{"compound": "Ti3AlC", "space_group": "C2/m", "system": "Au substituting for Al, 1 in 7", "method": "r2SCAN", "lattice constant a [Å]": 5.890, "lattice parameter b [Å]": 5.896, "lattice constant c [Å]": 4.167, "mean dopant–neighbour distance over the 12 closest atoms [Å]": 2.956, "ΔV_atom/V_atom [%]": -0.010}
{"compound": "Ir1 Nb6 Ni1", "space_group": "Pm3̄", "method": "r2SCAN", "lattice constant a [Å]": 5.109}
{"compound": "Cd2 Mg1 O4 Zn1", "space_group": "Cm", "system": "In_{Mg} defect (site 1 of 2), 1 in 4", "method": "r2SCAN", "lattice constant a [Å]": 12.51, "lattice parameter b [Å]": 3.423, "lattice constant c [Å]": 12.01, "mean dopant–neighbour distance over the 4 closest atoms [Å]": 2.087, "ΔV_atom/V_atom [%]": 2.030}
{"compound": "Cu2 Hg1 S1 Se3 Si1", "space_group": "Cm", "system": "In_{Hg} defect, 12.5% In", "method": "r2SCAN", "lattice constant a [Å]": 8.071, "lattice parameter b [Å]": 8.091, "lattice constant c [Å]": 6.650, "mean dopant–neighbour distance over the 4 closest atoms [Å]": 2.653, "ΔV_atom/V_atom [%]": 0.408}
{"compound": "Br2 Ti1", "system": "2D slab", "method": "PBEsol", "lattice constant a [Å]": 3.362, "lattice parameter b [Å]": 6.093, "thickness between the outermost atoms [Å]": 3.747}
{"compound": "Sc4Co3Ga", "space_group": "P4/mmm", "method": "PBEsol", "lattice constant a [Å]": 3.115, "lattice constant c [Å]": 12.76, "calculated density [g cm⁻³]": 5.720, "nearest-neighbor distance averaged over all atoms [Å]": 2.686, "average distance from Ga to its 14 nearest neighbors [Å]": 2.993}
{"compound": "Fe1 Ni5 Pd1 Pt1", "space_group": "Amm2", "system": "Ga_{Pt} defect, 1 in 4", "method": "PBEsol", "lattice constant a [Å]": 3.572, "lattice parameter b [Å]": 7.178, "lattice constant c [Å]": 7.275, "mean dopant–neighbour distance over the 12 closest atoms [Å]": 2.544, "ΔV_atom/V_atom [%]": -0.793}
{"compound": "Cu1 Ir1 Rh1 Si1", "space_group": "F4̄3m", "system": "Mn_{Cu} defect, 1 in 8", "method": "r2SCAN", "lattice constant a [Å]": 5.872, "mean dopant–neighbour distance over the 8 closest atoms [Å]": 2.550, "ΔV_atom/V_atom [%]": 0.642}
{"compound": "O1 Sc3 Sn1", "space_group": "C2/m", "method": "PBEsol", "lattice constant a [Å]": 8.706, "lattice parameter b [Å]": 8.706, "lattice constant c [Å]": 4.491}
{"compound": "Ag2 S1 Sn1 Te2", "space_group": "Cmc2₁", "method": "HSE06", "lattice constant a [Å]": 13.53, "lattice parameter b [Å]": 7.600, "lattice constant c [Å]": 7.087, "calculated density [g cm⁻³]": 5.665, "nearest-neighbor distance averaged over all atoms [Å]": 2.601, "average distance from Sn to its 4 nearest neighbors [Å]": 2.617}
{"compound": "Ga1 Mg1 Pd1 Rh1", "space_group": "F4̄3m", "method": "r2SCAN", "lattice constant a [Å]": 6.116}
{"compound": "Ca3SnF2", "space_group": "Cmcm", "method": "r2SCAN", "lattice constant a [Å]": 8.976, "lattice parameter b [Å]": 11.61, "lattice constant c [Å]": 5.263}
{"compound": "Pt2 Se8 Sn1 Ti1", "system": "Al_{Pt} defect (site 1 of 2) in a sheet, 1 in 6", "method": "r2SCAN", "lattice constant a [Å]": 3.665, "lattice parameter b [Å]": 12.64, "thickness between the outermost atoms [Å]": 3.199, "mean dopant–neighbour distance over the 6 closest atoms [Å]": 2.549, "change in the in-plane area per atom [%]": -0.638}
{"compound": "Cl6 In1 Mg1 V1", "space_group": "P312", "method": "r2SCAN", "lattice constant a [Å]": 6.388, "lattice constant c [Å]": 6.553, "calculated density [g cm⁻³]": 2.888, "nearest-neighbor distance averaged over all atoms [Å]": 2.487, "closest atom–atom distance [Å]": 2.407}
{"compound": "Cr1 Ti1 V4", "space_group": "C2/m", "method": "r2SCAN", "lattice constant a [Å]": 4.260, "lattice parameter b [Å]": 4.122, "lattice constant c [Å]": 9.246}
{"compound": "AgIn2SbTe2", "space_group": "Cm", "system": "Ge substituting for In, 1 in 12", "method": "r2SCAN", "lattice constant a [Å]": 7.957, "lattice parameter b [Å]": 13.74, "lattice constant c [Å]": 7.623, "mean dopant–neighbour distance over the 4 closest atoms [Å]": 2.806, "ΔV_atom/V_atom [%]": -0.605}
{"compound": "ordered InTe₀.₅S₂.₅", "space_group": "P1", "method": "r2SCAN", "lattice constant a [Å]": 6.735, "lattice parameter b [Å]": 6.739, "lattice constant c [Å]": 6.822, "calculated density [g cm⁻³]": 3.709, "nearest-neighbor distance averaged over all atoms [Å]": 2.416, "average distance from In to its 4 nearest neighbors [Å]": 2.511}
{"compound": "Ba3 Cd2 Pd2", "space_group": "Immm", "method": "r2SCAN", "lattice constant a [Å]": 4.557, "lattice parameter b [Å]": 4.711, "lattice constant c [Å]": 21.22, "calculated density [g cm⁻³]": 6.194, "nearest-neighbor distance averaged over all atoms [Å]": 3.079, "average distance from Ba to its 7 nearest neighbors [Å]": 3.484}
{"compound": "F1 Se1 Y1", "space_group": "P2₁/m", "system": "P_{Se} defect (site 1 of 4), 6.25% P", "method": "r2SCAN", "lattice constant a [Å]": 9.988, "lattice parameter b [Å]": 4.073, "lattice constant c [Å]": 13.07, "mean dopant–neighbour distance over the 5 closest atoms [Å]": 2.962, "ΔV_atom/V_atom [%]": 0.009}
{"compound": "Ta2W3S8Se2", "space_group": "P1", "method": "r2SCAN+D3(BJ)", "lattice constant a [Å]": 3.257, "lattice parameter b [Å]": 6.493, "lattice constant c [Å]": 14.22}
{"compound": "In2 Rh1", "space_group": "P4/mmm", "system": "Pd_{Rh} defect, 1 in 8", "method": "r2SCAN", "lattice constant a [Å]": 4.607, "lattice constant c [Å]": 3.004, "mean dopant–neighbour distance over the 10 closest atoms [Å]": 2.813, "ΔV_atom/V_atom [%]": 0.522}
{"compound": "Ag1 K1 Mg1 Se2", "space_group": "C2/m", "system": "Ca_{Mg} defect, 1 in 6", "method": "r2SCAN", "lattice constant a [Å]": 6.466, "lattice parameter b [Å]": 14.40, "lattice constant c [Å]": 6.089, "mean dopant–neighbour distance over the 4 closest atoms [Å]": 2.845, "ΔV_atom/V_atom [%]": 2.193}
{"compound": "calcite-type FeBO₃", "expt.": "a = 4.628, c = 14.488 Å (calcite type, 298 K, X-ray powder diffraction)", "method": "PBEsol", "lattice constant a [Å]": 4.612, "lattice constant c [Å]": 14.32}
{"compound": "Ag2 Al1 Ga1 Te4", "space_group": "I4̄", "system": "Zn_{Al} defect, 1 in 4", "method": "r2SCAN", "lattice constant a [Å]": 6.325, "lattice constant c [Å]": 12.22, "mean dopant–neighbour distance over the 4 closest atoms [Å]": 2.639, "ΔV_atom/V_atom [%]": -0.415}